Simulation summary

We ran LDA (SIESTA, on a learned potential's structure, single-ζ) on a Σ17(410) grain boundary in Cu with S in hole 1 and found that its area-specific resistance is 0.6951 fΩ m². We ran r2SCAN (our DFT code, on a learned potential's structure) on a Σ5(310) tungsten grain boundary with oxygen occupying interstitial position 1 and found that its area-specific resistance is 2.118 fΩ m². We ran r2SCAN (our DFT code, on a learned potential's structure) on a (10-14) grain-boundary interface in ruthenium and found that its area-specific resistance is 0.597 fΩ m².